* ordered Mg0.5Zn0.5Se [P-4m2], 2 + 2 superlattice: r2SCAN lattice thermal conductivity (κ_xx + κ_yy + κ_zz)/3 at 300 K 12.57 W/(m K), lattice thermal conductivity perpendicular to the c axis at 300 K 13.71 W/(m K), κ_ph ∥ c at 300 K 10.30 W/(m K), Tr(κ_L)/3 at 300 K with zero isotopic mass variance 13.31 W/(m K)
* anti-ThCr2Si2-type Gd2BiO2, -0.5% uniaxial strain along [001]: MACE-MPA-0 (machine-learned potential) (remark: without LO-TO splitting) maximum zone-center phonon frequency (no LO-TO splitting) 498 cm^-1
* CsLuO2 [P6_3/mmc], on the lattice of RbLuO2: r2SCAN wavenumber of the lowest-lying optical phonon at the Brillouin zone centre (negative if imaginary) 44.18 cm^-1, mean high-frequency relative permittivity 4.082, orientationally averaged refractive index in the long-wavelength limit 2.020, n_e − n_o -0.058
* BaYS2F [P4/mmm]: r2SCAN volume 24.8 A^3/atom
* Cd4Zn3S6Se [R3m], -0.5% biaxial strain in the (0001) plane: Stillinger-Weber (force field) wavenumber of the lowest-lying optical phonon at the Brillouin zone centre (negative if imaginary) 34.99 cm^-1
* In2AlAs2Bi [Cm], on the lattice of In2AlAs2Sb: PET-OMat-S (machine-learned potential) (remark: without LO-TO splitting) maximum zone-center phonon frequency (no LO-TO splitting) 336 cm^-1
* ordered Mg0.4Cd0.2Zn0.4S [I-4m2]: PET-MAD-S 1.6+D3(BJ) (machine-learned potential) volume 21.5 A^3/atom
* ordered AgBiSe0.5Te1.5 [C2/m]: MACE-MPA-0 (machine-learned potential) (remark: without LO-TO splitting) maximum zone-center phonon frequency (no LO-TO splitting) 128 cm^-1
* Cu2CdSiTe2S2 [Fmm2]: SCAN (remark: doubtful: it includes the strain energy of another functional's geometry) enthalpy of mixing ΔH_mix from the I-42m end members Cu2CdSiS4 and Cu2CdSiTe4 56.16 meV/atom
* AgCuCdSnS4 [I-4]: sX-LDA calculated band gap 1.08 eV
* K2FeGeTe4 [I-42m], -1% uniaxial strain along [001]: WC magnetic moment 0.50 μB/atom
* Tl2SiF6 [Fm-3m], on the lattice of Cs2SiF6: B3PW91 calculated band gap 6.87 eV
* ordered KTa0.75Nb0.25O3 [Im-3m]: r2SCAN+D3(BJ) (remark: doubtful) hole conductivity effective mass (directional harmonic mean) 1.467 m₀
* Y2IrNi3 [R-3m]: PET-OMat-S (machine-learned potential) heat of formation -0.56 eV atom⁻¹
* Ni5Sb [Cmmm]: r2SCAN volume 11.8 A^3/atom
* MnFe2Pt [I4/mmm]: MACE-MPA-0 (machine-learned potential) (remark: not the ground state; doubtful: it relaxed to a cell whose proportions differ from the given one's by over 8%) bulk modulus B_0 148 GPa
* CoAuBi3 [P21/m], -1% biaxial strain in the (001) plane: PBEsol volume 23.6 A^3/atom
* Sn3Ge2Pb [I-4m2]: HSE06 wavenumber of the lowest-lying optical phonon at the Brillouin zone centre (negative if imaginary) 33.98 cm^-1
* Cd2HgZnSe2S2 [Pmm2]: optB88-vdW (remark: doubtful: it includes the strain energy of another functional's geometry) heat of formation -0.56 eV atom⁻¹
* ordered Sr0.5Ca0.5SnTe0.5S1.5 [Pm]: HSE06 heat of formation -1.20 eV atom⁻¹
* NbW3 [Fm-3m]: PET-OMAD-S (machine-learned potential) volume 16.1 A^3/atom
* ZrScRh10 [C2/m]: PBEsol DOS within ~0.4 eV of E_F 1.124 states/eV per atom
* KTlHfF6 [P312]: PET-MAD-S 1.6 (machine-learned potential) Hill shear modulus 8.80 GPa, Hill-averaged Young's modulus 23.42 GPa, C11 50.21 GPa, C12 32.40 GPa, C13 13.93 GPa, C33 20.44 GPa
* Rb2CaMgBi2 [P-4m2]: PBEsol (remark: doubtful) static dielectric constant ε_0 13.2
* rock-salt NaCl [Fm-3m]: r2SCAN a-axis length 5.586 Å, crystal density 2.227 g/cc, average nearest-neighbor distance 2.793 Å, shortest Cl nearest-neighbour distance 2.793 Å, maximum first-shell Cl–neighbour separation r_max 2.793 Å [lab value: a = 5.63 Å (NaCl type, 298 K), density = 2.2 g/cm³ (rocksalt, 298 K)]
* Tl4AgBr3I2 [C2/m]: PBEsol heat of formation -0.71 eV atom⁻¹
* AgGaSSe [C2/m]: r2SCAN+rVV10 heat of formation -0.24 eV atom⁻¹
* MgAl2SnO6 [R3], +1.5% biaxial strain in the (0001) plane: r2SCAN wavenumber of the lowest-lying optical phonon at the Brillouin zone centre (negative if imaginary) 219.5 cm^-1, mean high-frequency relative permittivity 3.442, orientationally averaged refractive index in the long-wavelength limit 1.855, n_e − n_o -0.049
* In2Te5(I) [Cc]: HSE06+D3(BJ) calculated band gap 1.25 eV
* ordered Sr0.5Ca0.5RhSn [Imma]: r2SCAN+D3(BJ)-ATM DOS within ~0.4 eV of E_F 0.643 states/eV per atom, enthalpy of mixing ΔH_mix from the P4/nmm end members SrRhSn and CaRhSn 6.785 meV/atom
* Ca2La4CoNi3 [Cm], -1% biaxial strain in the (001) plane: PET-OMat-S (machine-learned potential) (remark: without LO-TO splitting) maximum zone-center phonon frequency (no LO-TO splitting) 167 cm^-1
* CdHgTe2 [P-4m2], at 8 GPa: LDA calculated direct band gap 0.192 eV